First-principles data

Al3SiCP2N (space group Pm) (Pm order with 46% unlike pairs) was studied in DFT (PBEsol), where its V/N equals 14.5 Å³/atom.
Sn₂ZnNi₉ (space group P4/mmm) was studied in PET-OMat-S (machine-learned potential), where its C44 equals 97.60 GPa, its Poisson's ratio (Voigt–Reuss–Hill average) equals 0.317, its vL (polycrystal) equals 5.302 km s⁻¹, its polycrystalline transverse sound velocity equals 2.747 km s⁻¹ and its ΘD (elastic) equals 395.5 K.
Within HSE06+BSE, fluorite zirconia is found to have an index of refraction n at a wavelength of 589 nm accounting for electron-hole attraction of 2.431. Measurements on it find a refractive index of 2.18 (cubic, single crystal, at 589 nm, synthetic gem cubic zirconia).
Within r2SCAN meta-GGA, L12 Mn₃Ge (-0.8% (111) biaxial strain) is found to have a V/N of 13.4 Å³/atom.
Within SCAN+rVV10, Bi₂In₈AsP₃ (space group Pm) is found to have a D(E) averaged from about 0.4 eV below to about 0.4 eV above EF of 0.341 states/eV per atom.
Within vdW-DF-C09, Cs₂Ge₂Se₅ (space group P2₁/c) is found to have an enthalpy of formation of -0.78 eV/atom.
InPd₆Gd₂ (space group P-3m1) was studied in SOGGA, where its magnetic moment per atom equals 1.58 μ_B/atom.
Within DFT (PBEsol), Ni₅PdFe₂ (space group Pbam) (-1% (001) biaxial strain) is found to have a D(E) averaged from about 0.4 eV below to about 0.4 eV above EF of 0.882 states/eV per atom, a spin polarization around the Fermi energy of -62.75 %, a maximum spin magnetic moment on a single atom of 2.909 μB, a strain energy of 1.940 meV/atom and an average in-plane normal stress (+ tensile, − compressive) of -2.664 GPa.
Within SevenNet-l3i5 (machine-learned potential), Pd₈Zr (space group I4/mmm) is found to have a C44 of 76.22 GPa, a Poisson's ratio (Voigt–Reuss–Hill average) of 0.361, a vL (polycrystal) of 4.738 km s⁻¹, a polycrystalline transverse sound velocity of 2.207 km s⁻¹ and a ΘD (elastic) of 293.2 K.
Within AM05+SOC, CoNiAl (space group I4mm) is found to have a magnetic moment per atom of 0.24 μ_B/atom.
HfSe₃ (hafnium triselenide) (space group P2₁/m) (+2% uniaxial strain parallel to [100]) was studied in HSE06+D3, where its V/N equals 24.1 Å³/atom.
Ga₂GeO₅ (space group Cmcm) was studied in DFT-LDA, where its calculated direct band gap equals 2.798 eV.
Within r2SCAN meta-GGA, Al₆CoRu₄Fe (space group Amm2) (remark: not the ground state; doubtful: it includes the strain energy of another functional's geometry) is found to have an enthalpy of formation of -0.64 eV/atom.
Y2Pt2In (space group P4/mbm) (+3% biaxial strain in the (001) plane) was studied in HLE17 (remark: doubtful), where its D(E) averaged from about 0.2 eV below to about 0.2 eV above EF equals 0.551 states/eV per atom.
CuAg₇ (space group Pmmm) was studied in PET-OMAD-S (machine-learned potential), where its frequency of the lowest Γ-point optical mode (negative values denote imaginary frequencies) equals 62.62 1/cm.
Within HSE06 hybrid DFT, PbZrSn₂O₆ (space group P4mm) is found to have a calculated energy band gap of 2.74 eV.
Ga₂STe₂ (space group Imm2) was studied in DFT-LDA, where its enthalpy of formation equals -0.41 eV/atom.
ZnBaSb₂ (space group P4/nmm) was studied in DFT-LDA (remark: doubtful: it includes the strain energy of another functional's geometry), where its enthalpy of formation equals -0.62 eV/atom.
Within PBEsol+D3, Zn₃SrBa₃Br₁₄ (space group P31m) (remark: doubtful: it includes the strain energy of another functional's geometry) is found to have an enthalpy of formation of -2.08 eV/atom.
AlW₃ (space group P4/mmm) (with the lattice vectors of Nb₃Al) was studied in r2SCAN meta-GGA, where its D(E) averaged from about 0.2 eV below to about 0.2 eV above EF equals 0.811 states/eV per atom and its average Fermi velocity equals 3.494 10⁵ m/s.
Within DFT (PBEsol), ScTiBr₆ (space group R-3) is found to have a V/N of 26.9 Å³/atom.
Within DFT (PBEsol), MnPb₄Se₄Te (space group I-4) (remark: without LO-TO splitting) is found to have a highest phonon wavenumber at q = 0 (without LO–TO splitting) of 207 1/cm.
Co₂Nb (space group P6₃/mmc) (-1.5% (10-10) biaxial strain) was studied in r2SCAN meta-GGA (remark: doubtful), where its strain energy equals 3.905 meV/atom and its average in-plane normal stress (+ tensile, − compressive) equals -3.428 GPa.
Within EAM (force field), NiPt₅Co₄ (space group P2/m) (remark: without LO-TO splitting) is found to have a highest phonon wavenumber at q = 0 (without LO–TO splitting) of 245 1/cm.
Within PET-MAD-S 1.6 (machine-learned potential), Bi₂CaNa₄ (space group R-3m) is found to have a compression modulus of 23 GPa.
PdIrSi₂ (space group Pmc2₁) was studied in DFT (PBEsol), where its frequency of the lowest Γ-point optical mode (negative values denote imaginary frequencies) equals 94.60 1/cm.
Within MACE-MPA-0 (machine-learned potential), Sn₂InCuO₆ (space group R3) (-1% uniaxial strain parallel to [11-20]) is found to have a strain energy of 0.660 meV/atom and a stress along the uniaxial loading direction (positive for tension) of -1.639 GPa.
PbSrBa (space group P4/nmm) was studied in HISS, where its V/N equals 43.8 Å³/atom.
ZnPd₃Y₂Si₄ (space group P-4m2) (-1% (001) biaxial strain) was studied in DFT (PBEsol) (remark: doubtful), where its strain energy equals 0.756 meV/atom.
TiSHCl (space group R3m) was studied in r²SCAN+D3(BJ), where its conduction-band effective mass equals 1.68 m_e.
C₈H₆N₂O₂S₄ (space group P-1) (under 1 GPa pressure) was studied in rVV10, where its conduction-band effective mass equals 0.81 m_e.
CuIrW (space group I4mm) was studied in AM05, where its D(E) averaged from about 0.2 eV below to about 0.2 eV above EF equals 0.672 states/eV per atom and its average Fermi velocity equals 2.840 10⁵ m/s.